Computed values

* α-Bi₂Se₃, C_Se (3-fold site), 8.33% C doping: PBEsol+SOC (remark: doubtful: the moment doesn't fit the electron count, so bands are partly filled on this k-mesh) total spin moment ms of the cell 1.3 Bohr magnetons, largest on-site spin moment 0.390 Bohr magnetons, largest absolute orbital contribution to an atom's magnetic moment 0.009 Bohr magnetons
* Sr₄As₂Te (I4₁/amd, No. 141), Sn_As, 1 out of 8: MS0 (remark: doubtful: it includes the strain energy of another functional's geometry) substitution energy E_sub 2.6 eV